Simulation summary

[RPA@PBEsol] CoGaIrSc [F-43m] (remark: doubtful: it includes the strain energy of another functional's geometry): formation energy from the elements = -0.6 eV atom⁻¹
[DFT (PBEsol)] B2O4Zn [C2/c]: computed minimum vertical band gap = 4.655 eV